First-principles data

| Compound | Space group | System | Functional | Remark | Result |
|---|---|---|---|---|---|
| Sc3In2Te6 (010) surface | No. 12 | 12.3 Å slab | LDA | doubtful: it includes the strain energy of another functional's geometry | surface formation energy 0.8 J/m² |
| barium tetrafluoridobromate(III) | No. 82 | neutral F monovacancy (V_{F}) (site 1 of 4), 44-atom host supercell | r2SCAN | - | total magnetic moment per cell 1 μB; highest spin moment of any atom 0.326 μB |
| Ta5Mo2 (001) surface | No. 12 | 21.5 Å slab | r2SCAN+SOC | - | electron work function 3.8 eV |
| SiO2 | P1 | Nb substituting for Si (site 2 of 4), 5% Nb | PBEsol | - | unit-cell edge length a 4.967 Å; cell parameter along the b axis 7.130 Å; cell parameter along the c axis 7.089 Å; mean distance between the dopant and its 4 nearest neighbours 1.907 Å; volume change per atom 2.403 % |
| Ag2ZnSnS2Te2 | No. 42 | neutral Sn antisite on the Te site (Sn_{Te}), 32-atom cell, chemical potentials of the pure elements | PBEsol+D3(BJ) | doubtful: it includes the strain energy of another functional's geometry | formation energy 0.1 eV |
| Ca3InGa | Cmcm | - | MACE-MPA-0 (machine-learned potential) | without LO-TO splitting | highest-frequency Γ mode without LO–TO splitting 167 cm⁻¹ |
| Ba4Ni7PtP12 | No. 2 | - | PBEsol | - | average distance d_avg from Ni to the 4 nearest atoms 2.187 Å |
| Co2Sb3 (10-11) surface | No. 167 | 5.2 Å slab | PBEsol+DMFT | - | maximum long-time d-shell magnetic moment in the paramagnetic phase 0.531 μB; largest instantaneous d-shell magnetic moment 1.474 μB; quasiparticle mass enhancement factor m*/mb 1.642 |
| TiZnGa (11-20) surface | No. 187 | 12.5 Å slab | r2SCAN+SOC | - | surface formation energy 1.6 J/m² |
| Y6NiIn2 | No. 189 | Ta replacing Y (Ta_{Y}) (14-fold site), 1/18 substitution | r2SCAN+SOC | - | electronic density of states near the Fermi level (within about 0.4 eV) 1.132 states/eV per atom |
| IrIn5 (100) surface | No. 140 | 7.1 Å slab | optB88-vdW | - | electron work function 4.0 eV |
| FeCuO3 (0001) surface | No. 148 | 18.2 Å slab | LDA+U | not the ground state | magnetic moment per atom 0.6 μB/atom |
| Hf3VAl2C2 (11-20) surface | No. 156 | 6.3 Å slab | r2SCAN | - | electron work function 3.3 eV |
| TaNbO5 | No. 9 | neutral Nb monovacancy (V_{Nb}), 28-atom host supercell | HISS | - | computed largest spacing between adjacent energy levels near the Fermi level 4.304 eV; computed electronic gap between occupied and empty levels 4.304 eV; total magnetic moment per cell 3 μB; highest spin moment of any atom 0.842 μB |
| MgCdZnSe3 | No. 44 | - | r2SCAN | - | cell volume per atom 26 Å³/atom |
| V4SiSe8 (001) surface | No. 216 | 5.0 Å slab | PBEsol+DMFT | - | maximum long-time d-shell magnetic moment in the paramagnetic phase 0.763 μB; largest instantaneous d-shell magnetic moment 1.910 μB; quasiparticle mass enhancement factor m*/mb 2.078 |
| Ti2NbTa2C5 | No. 166 | - | mBEEF | - | electronic density of states near the Fermi level (within about 0.4 eV) 0.286 states/eV per atom |
| Ga5PAs2Sb2 (100) surface | No. 119 | 8.2 Å slab | PBEsol | - | surface formation energy 0.6 J/m² |
| Zn7Al | P-6m2 | Hg substituting for Zn (site 3 of 3), 1 in 21 | PBEsol | doubtful: it relaxed to a cell whose proportions differ from the given one's by over 8% | electronic density of states near the Fermi level (within about 0.4 eV) 0.228 states/eV per atom |
| HfSn3O8 | No. 3 | N replacing O (N_{O}) (site 4 of 4), 1/16 substitution | HSE06 | - | substitution energy 4.6 eV |
| ordered Ba0.75Ca0.25Te | No. 13 | - | WC | doubtful: it includes the strain energy of another functional's geometry | formation enthalpy -1.7 eV atom⁻¹ |
| PtNi2Sn4 (10-11) surface | No. 166 | 10.7 Å slab | r2SCAN | - | electron work function 4.5 eV |
| TiV2Ir | Ama2 | (110) surface, 5.9 Å film | r2SCAN | - | electronic density of states near the Fermi level (within about 0.2 eV) 1.201 states/eV per atom |
| VCr5 | Cmmm | (010) surface, 6.0 Å film | vdW-DF3-opt1 | doubtful: it includes the strain energy of another functional's geometry | surface formation energy 3.7 J/m² |